HgSbP (P3m1); r²SCAN; unit-cell edge length a 3.863 Å; length of lattice vector c 5.842 Å
Cu6La2P3(10-10) surface (P-62m), 18.5 Å thin film; BEEF-vdW (remark: doubtful: it includes the strain energy of another functional's geometry); surface energy γ 1.01 J m⁻²
BiCuSe2 (Pnma), selenium-site arsenic (As_{Se}) (4-fold site), 1 in every 16 substituted; r²SCAN+SOC (remark: doubtful: it includes the strain energy of another functional's geometry); substitution energy E_sub 0.91 eV
Ni3Ir (P4/mmm); GGA-PBEsol; longitudinal sound velocity v_l (polycrystalline) 5.580 km/s; S-wave velocity of the polycrystalline material 2.983 km/s; Debye temperature from elastic constants 440.6 K
Na3Ba3As2Bi, (10-10)-oriented film, roughly 7 angstroms thick, using the ordered phase's crystallographic axes, outermost barium atoms replaced by strontium; GGA-PBEsol; average nearest-neighbor distance 3.019 Å; thickness t measured between outermost atomic centres 5.623 Å; shortest interatomic distance between a substituted site and the remainder of the film 2.973 Å
CdFrI3(001) surface (C2/m), 18.2 Å thin film; HSE03; theoretical band gap E_g 3.81 eV
SbSe2, neutral Sb vacancy in a sheet, 48-atom cell; r²SCAN; work function φ 5.43 eV
GaPdO2 (P6_3/mmc), gallium-site silicon (Si_{Ga}), 25% Si substitution; SCAN; electronic density of states near the Fermi level (within about 0.4 eV) 0.251 states/eV per atom
Nb3Te4 (P6_3/m), niobium-site vanadium, 1 in every 12 substituted; BLYP (remark: doubtful: it includes the strain energy of another functional's geometry); substitution energy E_sub 0.53 eV
LuBiO4 (C2/c), neutral Lu vacancy, 24-atom cell; HSE06; theoretical widest band gap in the vicinity of the Fermi level 1.442 eV; theoretical HOMO-LUMO gap 1.442 eV; net spin magnetization integrated over the cell 3 Bohr magnetons; maximum spin magnetic moment on a single atom 0.853 Bohr magnetons
VZrS2Se2 (P2/m), two-dimensional crystal, 1-layer-thick film; r²SCAN+D3(BJ); cleaving energy 0.39 J m⁻²
ordered Sn0.8Ge0.2Te(11-20) surface (R-3m), 6.6 Å thin film; HISS (remark: doubtful: the cells may differ in a second way, such as a distortion that only some of them made, so their differences needn't come from the stated change); VBM depth below vacuum 4.74 eV
NbTa2TiC3 (R3m), neutral tantalum on the niobium site (Ta_{Nb}), calculated in a cell of 28 atoms; GGA-PBEsol; electronic density of states near the Fermi level (within about 0.4 eV) 0.466 states/eV per atom
Ca2Al2Se5 (P-3m1), neutral Se vacancy (6-fold site), 36-atom cell; optB88-vdW; net spin magnetization integrated over the cell 0.000 Bohr magnetons; maximum spin magnetic moment on a single atom 0.000 Bohr magnetons
Hf2NiCu3Ga2 (P3m1); MACE-MPA-0 (machine-learned potential); lowest optical phonon frequency at Γ (imaginary shown as negative) 83.49 1/cm
NiPdGe (P31m), germanium-site gallium (Ga_{Ge}) (next to 6 Ni and 3 Pd), 1 in every 9 substituted; GGA-PBEsol; substitution energy E_sub 0.26 eV
Ga4ZnGeN6 (Cm); LDA; theoretical widest band gap in the vicinity of the Fermi level 1.363 eV; theoretical HOMO-LUMO gap 1.363 eV
famatinite Cu3SbS4, copper-site rhenium (Re_{Cu}) (site 1 of 2), 1 in every 12 substituted; GGA-PBEsol; electronic density of states near the Fermi level (within about 0.4 eV) 0.371 states/eV per atom
Pb2ZrNbO6 (R3m), Ga substituting for Pb (site 1 of 2), 1 in 8; GGA-PBEsol; substitution energy E_sub -0.55 eV
Cu2Sr5O8 (I4/mmm), neutral copper self-interstitial (Cu_{i}), 45-atom simulation cell, with respect to the elemental phases; r²SCAN; defect formation enthalpy ΔH_f 0.99 eV
VBa3O5 (I4/mcm); HSE06 (remark: doubtful); theoretical widest band gap in the vicinity of the Fermi level 2.361 eV
YC(010) surface (C2/m), 8.7 Å thin film; r²SCAN+SOC; electronic density of states near the Fermi level (within about 0.2 eV) 0.733 states/eV per atom
GaBaGeH(11-20) surface (P3m1), 4.3 Å thin film; r²SCAN; VBM depth below vacuum 3.61 eV
Sn3AgNi3 (Cm); GGA-PBEsol (remark: without LO-TO splitting); highest-frequency Γ mode without LO–TO splitting 251 1/cm
Ga4PtRh3Sr2 (P-4m2), neutral rhodium vacancy (V_{Rh}) (5-fold site), 30-atom simulation cell, with respect to the elemental phases; r²SCAN+rVV10; defect formation enthalpy ΔH_f 1.62 eV
Cu2MgO4 (Imma), oxygen-site nitrogen (N_{O}) (next to 2 Cu and 2 Mg), 12.5% N substitution; HSE06; net spin magnetization integrated over the cell 5.031 Bohr magnetons; maximum spin magnetic moment on a single atom 1.002 Bohr magnetons
orthorhombic ZnSiN2 (Pna21); RS-DDH; theoretical widest band gap in the vicinity of the Fermi level 5.235 eV; theoretical HOMO-LUMO gap 5.235 eV
AlSc2N (P6_3/mmc); MS-PBEl; formation energy per atom -1.11 eV/atom
ZrPbF6, (110)-oriented film, thickness: approx. 9 Å; LDA; electron affinity (EA) 3.49 eV
ordered Mg0.375Cd0.625S0.75Se0.25 (Cm), neutral sulfur vacancy (V_{S}) (site 6 of 6), calculated in a cell of 32 atoms; r²SCAN; mean outward relaxation of the nearest neighbours around the defect -0.160 Å; largest displacement magnitude among host-lattice atoms 0.634 Å
Ga7P3As4 (R3m), neutral arsenic on the gallium site (As_{Ga}) (site 1 of 7), calculated in a cell of 42 atoms; LDA; theoretical HOMO-LUMO gap 0.164 eV
BiKS2 (P-3m1), neutral bismuth vacancy (V_{Bi}), calculated in a cell of 36 atoms; GGA-PBEsol (remark: doubtful: the moment doesn't fit the electron count, so bands are partly filled on this k-mesh); net spin magnetization integrated over the cell 1.905 Bohr magnetons; maximum spin magnetic moment on a single atom 0.068 Bohr magnetons